First-principles data

Ag1 Be1 Cu1 Ge1 Te4 (I$\bar{4}$)
functional: MACE-MPA-0 (machine-learned potential)
softest optical mode frequency at q = 0 (negative if unstable): 47.25 cm^-1

Ca4 F4 S1 Se1 (C2/m)
functional: HISS
remark: doubtful: it includes the strain energy of another functional's geometry
alloy formation enthalpy from the P$\bar{3}$m1 parent compounds Ca$_2$SF$_2$ and Ca$_2$SeF$_2$: 4.431 meV per atom